Simulation summary

1. MgInVO4 (P4_122, No. 91): r2SCAN+U field gradient Vzz (Mg) -0.59 ×10²¹ V/m², field gradient's asymmetry (Mg) 0.14, quadrupole coupling size (Mg) 2.85 MHz, highest NQR line (Mg) 0.851 MHz, field gradient Vzz (In) -2.19 ×10²¹ V/m², field gradient's asymmetry (In) 0.88
2. In2PuCl6 (P2_1/c, No. 14): r2SCAN+U field gradient Vzz (In) -1.21 ×10²¹ V/m², field gradient's asymmetry (In) 0.71, quadrupole coupling size (In) 22.6 MHz, highest NQR line (In) 3.61 MHz
3. Sr3ZnRhO6 (R-3c, No. 167): DFT-r2SCAN field gradient Vzz (Sr) 4.00 ×10²¹ V/m², field gradient's asymmetry (Sr) 0.16, quadrupole coupling size (Sr) 29.5 MHz, highest NQR line (Sr) 4.91 MHz, field gradient Vzz (Zn) -3.54 ×10²¹ V/m², field gradient's asymmetry (Zn) 0.00
4. Cs5ReO6 (C2/m, No. 12): DFT-r2SCAN field gradient Vzz (Re) 4.04 ×10²¹ V/m², field gradient's asymmetry (Re) 0.24, quadrupole coupling size (Re) 189 MHz, highest NQR line (Re) 56.2 MHz